DFT results

1. TaNbCo6 in #123, Ti dopant on a Ta site, 1/4 substitution: PBEsol lattice constant a 5.059 Å, lattice constant c 3.578 Å, mean distance from the doped site to its 12 nearest neighbours 2.512 Å, change in volume per atom -0.649 %
2. hcp ruthenium, (11-20) surface, 8.2 Å slab: SevenNet-l3i5 (machine-learned potential) surface energy 2.98 J/m2
3. HfTaSi in #69, (110) surface, 4.5 Å slab: PBE surface energy 2.19 J/m2
4. BaSrNb2O6 in Cmmm: PBEsol density of states within about 0.4 eV of the Fermi level 0.241 states/eV per atom
5. In2NAs in P3m1, S substituting for N, 1 in 9: PBEsol density of states within about 0.4 eV of the Fermi level 0.166 states/eV per atom
6. Ba2PCl in R-3m, S substituting for Cl, 1 in 7: PBEsol substitution energy 1.40 eV
7. Sc2In2AlN5 in C2/m, neutral N vacancy (next to 2 In and 4 Sc), 30-atom cell: HSE06 (remark: doubtful) net spin moment of the cell 0.000 μB, largest spin moment on one atom 0.000 μB
8. InGaAsSb in #160, neutral As-on-In antisite defect, 28 atoms/cell: PBE mean outward shift of the defect site's first shell of neighbours -0.019 Å, largest shift of a host atom 0.040 Å
9. Zn2SiGeP4 in I-4: MACE-MPA-0 (machine-learned potential) energy of formation -0.28 eV/atom
10. rock-salt sodium chloride in #225, S dopant on a Cl site, 1/16 substitution: r2SCAN calculated widest gap near the Fermi level 4.747 eV, calculated gap between filled and empty levels 0.000 eV; vs expt.: undoped NaCl (Fm-3m): band gap = 8.6 eV (298 K)
11. IrCo2NiAl4 in #123, Pd dopant on a Ni site, 1/4 substitution: PET-OMat-S (machine-learned potential) substitution energy -0.25 eV
12. cuprostibite (dicopper antimonide), (001) surface, 18.5 Å slab: PBE (remark: doubtful) density of states within about 0.2 eV of the Fermi level 0.383 states/eV per atom
13. MoSSe in #187, neutral Se vacancy, 24-atom host supercell, chemical potentials taken from the elemental phases: r²SCAN+rVV10 (remark: doubtful: it includes the strain energy of another functional's geometry) defect formation energy 2.85 eV
14. 3R-tungsten disulfide, 2D form, 5-layer slab: LDA (remark: doubtful) electron affinity 4.18 eV
15. BaTa2O6 in Pbam, (100) surface, 6.1 Å film: PBEsol electron affinity 2.87 eV
16. orthorhombic zinc germanium nitride in #33, (100) surface, 5.5 Å slab: PBE ionization energy 5.61 eV